According to PBE0@PBE, wurtzite ZnS ((0001) plane strained biaxially by +1.5%, remaining dimensions unchanged) has a calculated bandgap energy of 4.10 eV. As measured, unstrained ZnS (2H, P63mc) has a band gap of 3.91 eV (2 K, gap at Gamma).
At the PBE+D4 level, fluorite-type AuGa2 shows a calculated bandgap energy of 0.00 eV. As measured, AuGa2 (Fm-3m) has a band gap of 0 eV (CaF2 type, a metal, no gap).
At the HSE06@PBE level, B1 In1 P1 Sb1 (P3m1, #156) shows a calculated bandgap energy of 0.81 eV.
According to PBE0@PBE, zinc-blende InP (F-43m, #216) ((110) plane strained biaxially by +2%, remaining dimensions unchanged) has a calculated bandgap energy of 1.63 eV. In experiments on unstrained InP (sphalerite, F-43m), the band gap is 1.3 eV.
According to vdW-DF2, tetragonal BaO2 (I4/mmm) has a calculated bandgap energy of 2.56 eV.
According to GW (G0W0@PBE), MgZnO2 (P3m1) has a calculated bandgap energy of 3.56 eV. In experiments on Mg0.5Zn0.5O (alloy), the band gap is 4.5 eV (film, metastable solid solution).
At the HSE06@PBE level, SrPbSe2 (P4/mmm) shows a calculated bandgap energy of 1.21 eV.
At the vdW-DF-cx level, Li3Sb (Fm-3m) (+0.5% uniaxial strain along [111]) shows a calculated bandgap energy of 0.75 eV. In the lab, unstrained Li3Sb (β, Fm-3m) shows a band gap of 1.25 eV.